Computed values

CdCo₃O₄ (P4̄m2) by MS1 (remark: not the ground state) => formation energy -1.11 eV/atom
Ba₄BiAsO₈ (Cmmm), +1.5% [100] uniaxial strain by MACE-MPA-0 (machine-learned potential) (remark: without LO-TO splitting) => highest zone-center phonon frequency 592 cm-1
YZrTe (P4/nmm) by DFT (r2SCAN) => density 6.803 g/cm³, mean distance to the nearest neighbour 3.045 Å, lattice constant a 4.221 Å, lattice constant c 8.432 Å, mean distance from the Y site to its 5 nearest neighbours 3.129 Å
LiLa2FeO6 (R-3) by hybrid DFT (HSE06) (remark: not the ground state) => lowest optical phonon at the zone centre (negative if imaginary) 55.42 cm⁻¹
Ga₅AlP₄As₂ (P3m1), +2% [112̄0] uniaxial strain by PET-OMat-S (machine-learned potential) (remark: without LO-TO splitting) => highest zone-center phonon frequency 427 cm-1
CaSn₂Sb (P4/mmm), -1.5% biaxial strain parallel to (001) by DFT-PBEsol (remark: doubtful) => mean Fermi velocity 7.401 10⁵ m/s, energy relative to the unstrained cell 3.702 meV/atom
HfOsCoGa (F4̄3m) by PET-OMat-S (machine-learned potential) => lowest optical phonon at the zone centre (negative if imaginary) 171.2 cm⁻¹
Sc3SiC (Pm-3m) by MACE-MPA-0 (machine-learned potential) => elastic Debye temperature 624.3 K
W₂Ga (Fmmm) by DFT (LDA) (remark: doubtful: the average over energy may be far from the value at the Fermi level itself, and can even change the other way) => density of states within about 0.4 eV of the Fermi level 0.664 states/eV per atom
NbMo₄Pt₂Ru (P4̄m2) by MACE-MPA-0 (machine-learned potential) => bulk modulus 245 GPa
ordered In₀.₇₅Ga₀.₂₅P₀.₇₅As₀.₂₅ (Cm), +1.2% biaxial strain parallel to (001) by DFT (r2SCAN) (remark: without LO-TO splitting) => highest zone-center phonon frequency 341 cm-1
ordered HfS₁.₅Te₀.₅ (P3m1) by r2SCAN+D3(BJ) => density 6.607 g/cm³, mean distance to the nearest neighbour 2.597 Å, lattice constant a 3.705 Å, lattice constant c 12.28 Å, mean distance from the Hf site to its 6 nearest neighbours 2.626 Å
Ba2PdCuP2 (P-6m2) by PET-OMat-S (machine-learned potential) => bulk modulus 60 GPa
Hf2Zr2S3Se5 (P3m1) by rVV10 => hole mass (harmonic mean over directions) 0.266 m_e, shear modulus (Hill average) 23.41 GPa, Young's modulus (Hill average) 58.03 GPa, elastic constant C11 118.9 GPa, elastic constant C12 25.60 GPa
CaLiAs (I4/mmm) by r2SCAN+SOC => calculated band gap 0.00 eV
YSeI (Pmmn) by rVV10 => volume 35.1 Å³/atom